Q: What does DFT-PBEsol give for orthorhombic Tl6SiGeF14 [Cmmm, #65] (under 1.5 GPa) (remark: doubtful)?
A: The hole mass (harmonic mean over directions) is 1.108 m_e.

Q: What does DFT-PBE give for ferruccite (NaBF4) [Cmcm, #63] (remark: doubtful)?
A: The hole mass (harmonic mean over directions) is 6.950 m_e.

Task: estimate the DFT-PBEsol result for tetragonal AlGa2InAs4 [P-4m2, #115] (uniaxially strained by -3.6% along [100]) (remark: doubtful: the gap is so narrow that the bands may be inverted).
Answer: hole mass (harmonic mean over directions) 0.060 m_e

Task: estimate the r2SCAN+D3(BJ) result for SnSi7C8 [P3m1].
Answer: hole mass (harmonic mean over directions) 0.610 m_e

Task: estimate the DFT (r2SCAN) result for rhombohedral ZnMgO2 [R3m, #160] (under 8 GPa).
Answer: hole mass (harmonic mean over directions) 0.932 m_e

Q: What does AM05 give for Mg2CdZnO4 [Pm] (+1.6% biaxial strain in the (001) plane)?
A: The hole mass (harmonic mean over directions) is 0.832 m_e, the energy relative to the unstrained cell is 2.955 meV/atom and the mean in-plane stress, positive in tension is 2.304 GPa.

Q: What does DFT (r2SCAN) give for monoclinic Ge4SSe2Te [Pm, #6]?
A: The hole mass (harmonic mean over directions) is 0.499 m_e.

Task: estimate the DFT-PBE result for tetragonal Y2O2Te [I4/mmm, #139] (biaxially strained by -1% in the (001) plane).
Answer: hole mass (harmonic mean over directions) 0.399 m_e

Task: estimate the mBJ result for monoclinic ZrHf2GeO8 [Cm, #8] (remark: doubtful).
Answer: hole mass (harmonic mean over directions) 8.236 m_e

Task: estimate the DFT-PBE result for trigonal W4Se7Te [P3m1, #156] (biaxially strained by -4.5% in the (0001) plane).
Answer: hole mass (harmonic mean over directions) 0.606 m_e

Task: estimate the DFT-PBEsol result for rhombohedral Mn3ZnO7 [R-3, #148] (biaxially strained by +1% in the (0001) plane).
Answer: hole mass (harmonic mean over directions) 4.726 m_e, largest spin moment on one atom 2.433 μB, energy relative to the unstrained cell 2.033 meV/atom and mean in-plane stress, positive in tension 3.432 GPa

Task: estimate the DFT-PBE result for Hf5SiN8 [I-4].
Answer: hole mass (harmonic mean over directions) 1.266 m_e

Task: estimate the DFT (LDA) result for orthorhombic Ni3Cs2P2I2 [Fmm2, #42] (under 1 GPa).
Answer: hole mass (harmonic mean over directions) 2.911 m_e

Q: What does DFT-PBEsol give for rhombohedral Al2InScO6 [R32, #155] (R32 atomic arrangement with 100% mixed pairs) (remark: doubtful)?
A: The hole mass (harmonic mean over directions) is 1.737 m_e.

Task: estimate the DFT-PBEsol result for monoclinic HfGe2TiO8 [C2/m, #12] (biaxially strained by +1% in the (010) plane).
Answer: hole mass (harmonic mean over directions) 1.848 m_e, energy relative to the unstrained cell 2.264 meV/atom and mean in-plane stress, positive in tension 3.733 GPa

Q: What does DFT-PBE give for orthorhombic MgSn3O4 [Amm2, #38]?
A: The hole mass (harmonic mean over directions) is 0.877 m_e.

Task: estimate the LAK result for tetragonal Zn2Na2CS [P4mm, #99].
Answer: hole mass (harmonic mean over directions) 0.902 m_e

Q: What does DFT (LDA) give for GeSi4C5 [I-4m2] (+2.4% biaxial strain in the (001) plane, other dimensions held) (remark: doubtful)?
A: The hole mass (harmonic mean over directions) is 0.561 m_e.

Task: estimate the DFT (LDA) result for tetragonal ZrHf3Se8 [I-42m, #121].
Answer: hole mass (harmonic mean over directions) 0.255 m_e

Task: estimate the DFT-PBE result for an ultrathin sheet of MnSb2Se2Te2.
Answer: hole mass (harmonic mean over directions) 0.373 m_e and largest spin moment on one atom 4.247 μB

Task: estimate the DFT (r2SCAN) result for LaBiSc2O6 [P-3m1].
Answer: hole mass (harmonic mean over directions) 1.565 m_e

Q: What does DFT (r2SCAN) give for YGaO3 [R-3c] (on the lattice of YAlO3) (remark: doubtful)?
A: The hole mass (harmonic mean over directions) is 1.286 m_e.

Q: What does rev-vdW-DF2 give for α-PbO [P4/nmm]?
A: The hole mass (harmonic mean over directions) is 2.828 m_e.

Task: estimate the PBE+U result for trigonal AlGaCu2O4 [P-3m1, #164] (remark: doubtful).
Answer: hole mass (harmonic mean over directions) 2.341 m_e